Computed values

PBEsol gives Cu3Ti3SiGe2 in P-62m, #189 an elastic stiffness c33 of 240.1 GPa, an elastic stiffness c44 of 119.5 GPa, an isotropic Poisson ratio (VRH) of 0.252, a polycrystalline longitudinal sound velocity of 6.396 km/s, a S-wave velocity of the polycrystalline material of 3.683 km/s and a Debye temperature Θ_D from the average sound velocity of 507.2 K. BEEF-vdW gives MgRhZnGa in F-43m a computed VBM–CBM gap of 0.00 eV. PBEsol gives VRb2Cl3F in Immm, #71 (remark: not the ground state) a lowest zone-centre optic mode frequency (negative when imaginary) of 45.57 1/cm. In experiments on unstrained HfO2 (phase not stated), the static permittivity is 25 (bulk value). r2SCAN predicts that cotunnite HfO2 in Pnma (+1.2% biaxial strain in the (001) plane) has a static k value of 29.5.